Within CCSD(T)//ωB97X-D3(BJ), the gas-phase ion-pair formation e⁻ + MoO2Cl(NH2) → MoO2(NH2)⁺ + Cl⁻ + e⁻ (remark: not checked against measurements; some of this molecule's thresholds have a large triples correction) is found to have a thermochemical threshold energy at 0 K of 9.20 eV.
Within RPBE + a wind-force scattering model, the jump of one matrix aluminum atom into an adjacent vacant aluminum site in cubic nickel monoaluminide (NiAl) (Pm-3m, no. 221) (2.86 Å hop along (1, 0, 0) in fractional coordinates) (remark: the same calculation in r2SCAN missed its lab check; the calculated sign isn't robust; its sign is often wrong in transition metals) is found to have an electron-wind coefficient K, the wind's effective charge times the resistivity (negative if pushed along the electron flow) (current along the jump) of 18 μΩ cm.